Computed values

Q: What does r2SCAN shifted to the HSE06 gap with spin–orbit coupling give for triclinic AuN2Te in P-1?
A: The direct absorption at 589 nm is 22 per μm.

Task: estimate the r2SCAN shifted to the HSE06 gap result for Rb3AgSi4 in Pmmn.
Answer: direct absorption at 589 nm 10 per μm

Q: What does r2SCAN shifted to the HSE06 gap give for orthorhombic AuAgF3 in Pmmn?
A: The direct absorption at 589 nm is 34 per μm.

Q: What does r2SCAN shifted to the HSE06 gap with spin–orbit coupling give for orthorhombic PbSr2Te3 in Immm?
A: The direct absorption at 589 nm is 32 per μm.